Simulation summary

HSE gives V_C near the interface of 4H-SiC with SiO2 on both polar c-plane faces (C-terminated (000-1) 4H-SiC/SiO2 interface 2, site 3.1 Å from it on the 4H-SiC side, bonded to 4 Si) (remark: one site in one model; this method missed its lab check) a trap energy ET − EV for the +2/+1 transition, with EV of 4H-SiC of 1.29 eV, an EC − E(+2/+1) for 4H-SiC of 1.84 eV, an E(+2/+1) − EV, with EV of amorphous SiO2 of 3.69 eV, an E_CBM(a-SiO2) − ε(+2/+1) of 3.78 eV, a trap energy ET − EV for the -1/-2 transition, with EV of 4H-SiC of 2.77 eV and an EC − E(-1/-2) for 4H-SiC of 0.37 eV.